Calculated properties

Q: What does r²SCAN+D3(BJ)-ATM give for a neutral Al-on-P antisite (next to 4 Al) in GaAl5P2As4 (P3m1) (48-atom cell, from the pure elements) (remark: doubtful: it includes the strain energy of another functional's geometry)?
A: The E_f is 4.31 eV.

Q: What does PBEsol give for neutral Ga_P (site 2 of 3) in Ga4P3Sb (R3m) (supercell size: 32 atoms, reference: pure elements) (remark: doubtful)?
A: The E_f is 1.83 eV.

Q: What does vdW-DF2 give for neutral Va_C in V2CGe (R3m) (supercell size: 28 atoms, reference: pure elements) (remark: doubtful: it includes the strain energy of another functional's geometry)?
A: The E_f is 1.41 eV.

Task: estimate the optPBE-vdW result for neutral Vac_Bi in Ba3Bi4O12 (Im-3) (supercell size: 38 atoms, reference: pure elements) (remark: doubtful: it includes the strain energy of another functional's geometry).
Answer: E_f 6.24 eV

Task: estimate the PBEsol result for neutral Cu_i in AcHgO6I (P312) (supercell size: 27 atoms, reference: pure elements).
Answer: E_f 2.09 eV

Q: What does SevenNet-0 (machine-learned potential) give for neutral Ir_K in K2IrF6 (P-3m1) (supercell size: 27 atoms, reference: pure elements)?
A: The E_f is 6.15 eV.

Q: What does HSE06 give for neutral Se_i in ZrTiSi2Se2 (P4mm) (supercell size: 48 atoms, reference: pure elements) (remark: doubtful: it includes the strain energy of another functional's geometry)?
A: The E_f is 5.34 eV.

Task: estimate the MACE-MPA-0 (machine-learned potential) result for neutral Cu_i in K2AcLaS4 (P2/m) (supercell size: 32 atoms, reference: pure elements).
Answer: E_f 1.34 eV

Q: What does r²SCAN give for neutral Vac_Hf (site 3 of 3) in Hf5C3Sn2 (C2/m) (supercell size: 30 atoms, reference: pure elements)?
A: The E_f is 4.54 eV.

Task: estimate the PBEsol result for neutral Ag_i in AgBiW2O8 (C2/m) (supercell size: 24 atoms, reference: pure elements).
Answer: E_f 2.49 eV

Task: estimate the PET-OMAD-S (machine-learned potential) result for neutral Si_i in SnSi3 (P3m1) (in the silicon-rich limit, using a cell of 48 atoms).
Answer: E_f 2.02 eV

Task: estimate the PBEsol result for a neutral Zn-on-Hf antisite (18-fold site) in Hf3Cu2Zn9 (C2/m) (28-atom cell, from the pure elements).
Answer: E_f 1.16 eV